## CaB2GeO6 (space group R-3)
HSE06 hybrid DFT results
remark: doubtful
directional harmonic mean hole mass ⟨1/mh*⟩⁻¹: 2.832 m_0